Formula, Symmetry, Method, Result, experimental value
GeSiS2Se2, C2, DFT (LDA), arithmetic mean of the Voigt and Reuss shear moduli 16.10 GPa; E_VRH 40.06 GPa; ν_H 0.244; aggregate compressional wave velocity V_P 3.517 km s⁻¹; polycrystalline transverse sound velocity 2.046 km s⁻¹, -
HS, P4_12_12, SevenNet-l3i5+D3(BJ) (machine-learned potential), arithmetic mean of the Voigt and Reuss shear moduli 7.28 GPa; E_VRH 18.65 GPa; single-crystal elastic constant C11 26.41 GPa; single-crystal elastic constant C12 8.81 GPa; single-crystal elastic constant C13 9.71 GPa; single-crystal elastic constant C33 19.46 GPa, -
ordered MgS0.5Te0.5, P3m1, PET-OMAD-S (machine-learned potential), arithmetic mean of the Voigt and Reuss shear moduli 11.15 GPa; E_VRH 30.75 GPa; single-crystal elastic constant C11 61.51 GPa; single-crystal elastic constant C12 36.80 GPa; single-crystal elastic constant C13 31.44 GPa; single-crystal elastic constant C33 60.49 GPa, -
zinc-blende cadmium selenide, -, DFT-PBEsol, arithmetic mean of the Voigt and Reuss shear moduli 15.35 GPa; E_VRH 41.94 GPa; single-crystal elastic constant C11 63.84 GPa; single-crystal elastic constant C12 46.40 GPa; single-crystal elastic constant C44 22.41 GPa, "CdSe (F-43m): Young's modulus = 53 GPa (film, on GaSb (211)B substrate, nanoindentation); CdSe (P63mc): shear modulus = 15.3 GPa"
InBSb2, P3m1, PET-OMat-S (machine-learned potential), arithmetic mean of the Voigt and Reuss shear moduli 15.50 GPa; E_VRH 41.79 GPa; single-crystal elastic constant C11 57.77 GPa; single-crystal elastic constant C12 25.46 GPa; single-crystal elastic constant C13 50.30 GPa; single-crystal elastic constant C33 98.63 GPa, -
Zn4SnSiO8, F-43m, rigid-ion Morse (force field), arithmetic mean of the Voigt and Reuss shear moduli 51.71 GPa; E_VRH 139.5 GPa; single-crystal elastic constant C11 188.7 GPa; single-crystal elastic constant C12 136.9 GPa; single-crystal elastic constant C44 81.91 GPa; ν_H 0.349, -
vacancy-ordered double perovskite Cs2PtCl6, Fm-3m, PET-OMat-S (machine-learned potential), arithmetic mean of the Voigt and Reuss shear moduli 6.75 GPa; E_VRH 16.96 GPa; single-crystal elastic constant C11 19.23 GPa; single-crystal elastic constant C12 7.80 GPa; single-crystal elastic constant C44 7.54 GPa; ν_H 0.257, -
Cd3SSeTe, P3m1, PET-OMat-S (machine-learned potential), arithmetic mean of the Voigt and Reuss shear moduli 14.52 GPa; E_VRH 39.09 GPa; single-crystal elastic constant C11 65.69 GPa; single-crystal elastic constant C12 31.34 GPa; single-crystal elastic constant C13 29.02 GPa; single-crystal elastic constant C33 71.88 GPa, -